## Ti(OSiH3)2(OH)-OSiH3 + OH⁻ reaction in water (Ti–O bond breaking, Ti silicate cluster model), hydrolysis reaction, 3 additional explicit waters, etchant concentration 1 mol/L
B3LYP-D4/C-PCM results
remark: this method missed its lab check; the metal has fewer neighbors than in many solids, so may react far more easily than its film; the metal may hold too few waters; ωB97M-V's barriers on metals are below measured ones; forms with a further bridge, which can be much lower, were left out
free-energy increase ΔG at 25 °C between the two states identified by ωB97M-V as setting the barrier: 32.6 kJ/mol